DFT results

We ran PBEsol on the (100) surface of TiSiO4 in Cmmm (6.3 Å film) and found that its surface energy is 0.72 J/m2.